Simulation summary

Q: What does HSE06-D3(BJ)//r2SCAN+rVV10 with a ωB97M-V cluster correction give for the etch step (*O)3SiF + H2O(g) → (*O)2SiF(OH) + *OH (H2O breaking the Si-O back bond) on a-SiO$_{2}$ with a free-OH surface coverage of 1.4 groups/nm² (at the Si that starts bonded to F at 1.58, O at 1.63, O at 1.63 and O at 1.65 Å, whose 1.65 Å bond breaks, 1.45 nm² cell) (remark: not checked against measurements; one patch of a glass that a learned potential made; one site of one small amorphous model; the surface is metastable, as it has a lower form)?
A: The adsorption energy E$_{ads}$ before reaction (negative = exothermic) is -0.87 eV and the energy change on forming the product from the separated reactants is -1.81 eV.